DFT results

We ran r2SCAN on Ti2Sn (#63) and found that its reflectance at a wavelength of 450 nm is 49 %, its reflectance at a wavelength of 550 nm is 49 %, its reflectance at a wavelength of 633 nm is 53 % and its reflectance at a wavelength of 650 nm is 53 %.